We ran DD-PBE0 on HSE06 geometries on a substitutional Pt impurity at the Si site (Pt_Si) in zinc-blende carborundum (3C phase, S = 1/2 center with net charge +1 e, local symmetry close to C1) and found that its integrated spin density summed over all C sites is 0.57 electrons, its integrated spin density summed over all Pt sites is 0.28 electrons and its integrated spin density summed over all Si sites is 0.15 electrons.
When C on O's site next to Si on Hf's site in monoclinic HfO2 (P21/c) (charge -1, spin 1/2, on the O site with 4 Hf at a mean 2.20 Å, about C1 symmetry) is calculated with r2SCAN on HSE06 geometries (remark: this charge is never the stable one), the integrated spin density summed over all C sites is 0.71 electrons, the integrated spin density summed over all Hf sites is 0.10 electrons, the integrated spin density summed over all O sites is 0.19 electrons and the integrated spin density summed over all Si sites is 0.00 electrons.
When the C-Si pair (Cᵢ–Si_C) in carbon (C) (Fd3̄m, #227) (charge state +1, total spin 1/2, point group approx. Cs) is calculated with r2SCAN on HSE06 geometries, the integrated spin density summed over all C sites is 0.97 electrons and the integrated spin density summed over all Si sites is 0.03 electrons.